DFT results

With r2SCAN, we obtain for a Ga atom (bonded to 4 O; 2.39 Å from the defect) at interstitial H (charge -1; as a hydroxyl; nearest metals Zn at 2.3 Å, Ga at 2.4 Å, Zn at 2.6 Å, Ga at 2.7 Å and Zn at 2.7 Å) in amorphous InGaZnO4 (remark: such values missed their lab check; a learned potential made the glass; the structure isn't a minimum in HSE06; it may ionize in a larger cell; metals trap two of the electrons, and in HSE06 such forms are almost never as stable as charge +1; includes a lasting rearrangement of the glass) a ⁷¹Ga quadrupole coupling constant (C_Q) of 25.7 MHz and a η$_{Q}$ of 0.74.
Calculations on gaseous CH3CH(CH3)NCHCHNC(CH2)CH3 (10 Pa in 100 Pa of N2) with unimolecular rate theory on r2SCAN-D4//PBE0-D3(BJ) (remark: the same calculation in ωB97M-V missed its lab check on main-group rates; faster routes may be missing) yield a log₁₀ k$_{uni}$,tot (s⁻¹), upper bound for one-step decomposition at T = 100 °C of -15.4, a log₁₀ k$_{uni}$,tot (s⁻¹), upper bound for one-step decomposition at T = 200 °C of -8.1, a log₁₀ k$_{uni}$,tot (s⁻¹), upper bound for one-step decomposition at T = 300 °C of -3.3, a log₁₀ k$_{uni}$,tot (s⁻¹), upper bound for one-step decomposition at T = 400 °C of 0.0 and a minimum possible temperature for the overall single-step unimolecular decomposition rate to reach 0.01 s⁻¹ of 335 °C.
With r2SCAN+rVV10, we obtain for the etch step (*Ge)2SiF2 + H(g) → (*Ge)SiHF2 + *Ge• (H• breaking the Si-Ge back bond, from the Si side; once the site has reacted with 1 F2) on Si0.5Ge0.5(100)-(2×1), with one F on each dimer atom (at a site where one Si atom starts bonded to F at 1.58, F at 1.59, Ge at 2.37, Ge at 2.37 Å, 1.22 nm² cell) (remark: its electronic state is in doubt; one random arrangement of the alloy) a zero-point energy correction to the reaction energy, from separated reactants to product of 0.21 eV.
Calculations on monoclinic (P21/c) Hf0.5Zr0.5O2 with Ba on 6.25% of the cation sites and compensating vacancies on 3.12% of the O sites (stress-free, one quasi-random Hf15Zr15Ba2O62 cell) with r2SCAN+rVV10 (remark: not checked against measurements) yield a calculated E$_{g}$ (counting any defect levels) of 4.3 eV.
Calculations on SiF4 adsorbed on Ir(111) with rev-vdW-DF2 yield a zero-point energy change on adsorption (ΔZPE) of 0.02 eV, a net QTAIM charge on the adsorbate of -0.05 e, a change in work function due to adsorption of one adsorbate per 1.03 nm² of -0.06 eV and a harmonic ν$_{max}$ of the adsorbate of 983 cm-1.
Calculations on an In atom (bonded to 6 O; 2.54 Å from the defect) at interstitial H (charge +1; as a hydroxyl; nearest metals Ga at 2.5 Å, In at 2.5 Å, In at 2.6 Å, Ga at 2.7 Å and In at 2.8 Å) in amorphous phase of In-Ga-Zn-O with 4:2:3 cation stoichiometry with r2SCAN (remark: not checked against measurements; a learned potential made the glass; without the cell's charged background, about 0.2 eV higher per unit of positive charge; with the core hole its sign may differ) yield an initial-state contribution to the In 1s binding energy shift from the average over In atoms in the defect-free film of 0.22 eV and an initial-state In 1s core-level binding energy shift relative to the same atom in the defect-free structure of 0.22 eV.
With scalar-relativistic LDA, we obtain for an isolated neutral As–Re atom pair (lowest-energy state found, classical scattering from the repulsive branch, as a function of c.m. collision energy) (remark: not checked against measurements) a transport cross section at 100 eV of 4.64 Å², a transport cross section at 300 eV of 3.00 Å², a transport cross section at 1000 eV of 1.70 Å² and a transport cross section at 3000 eV of 0.957 Å².
Calculations on the gas-phase dissociation tBu⁺ → CMe2 + CH3⁺ (parent molecule: tert-butyl radical) with ωB97M-V//ωB97X-D3(BJ) (remark: not checked against measurements; a ground state's spin is unsure) yield a ΔE of dissociation at 0 K of 7.07 eV.
Calculations on Mo(NH$_{2}$)I$_{3}$ on Mo/N-terminated β-Mo$_{2}$N(001) with rev-vdW-DF2 (remark: the program warned about an electronic state; close to its periodic image, so may depend on the cell's size; some starts fell apart, so it may be short-lived) yield a shortest Mo–N bond length between adsorbate and surface of 2.13 Å, a minimum Mo-Mo bond length between adsorbate and surface of 2.26 Å, a shortest I–Mo bond length between adsorbate and surface of 2.85 Å, a shortest N–Mo bond length between adsorbate and surface of 2.15 Å, a length of the longest Mo-I bond within the adsorbed species of 3.08 Å and a d_Mo–N of the adsorbed species of 2.17 Å.
With PBEsol, we obtain for perovskite (SrTiO$_{3}$)_4 containing 1 substitutional Hf at Ti positions (epitaxial (001) film, -2% misfit strain, single-domain P4 phase, pseudocubic frame with a ≤ b, at 0 K and constant strain) (remark: the same calculation in r2SCAN+rVV10 missed its lab check; for one orientation of the dopants; the cell is polar, so this may be a frozen ferroelectric's response; omits the quantum motion that keeps real SrTiO3 non-polar) an effective out-of-plane k value over ±1 MV/cm of 41.3, a field-induced polarization perpendicular to the film at 1 MV/cm, for the stiffer field polarity of 3.43 μC/cm² and an out-of-plane W$_{st}$ at 1 MV/cm (stiffer field polarity) of 1.68 J/cm³.
With r2SCAN-D4//ωB97X-D3(BJ), we obtain for CrO$_{2}$(OH)$_{2}$ → CrO(OH)$_{2}$ + O (gas phase) (remark: not checked against measurements; the double hybrid and the other functionals disagree) a BDE at 0 K of 5.14 eV.
Calculations on chlorine transfer from adsorbed SiBrCl to the Si-terminated (10$\bar{1}$1) surface of hexagonal MoSi$_{2}$ to form adsorbed SiBr with RPBE//rev-vdW-DF2 (remark: not checked against measurements) yield a reaction energy at infinite separation of the adsorbed species of -0.39 eV.